r2SCAN predicts that ordered Hf0.75Zr0.25Si2 (Cm, no. 8) has a mean distance from Hf to its 10 nearest neighbours of 2.787 Å and a mean distance from Zr to its 10 nearest neighbours of 2.798 Å.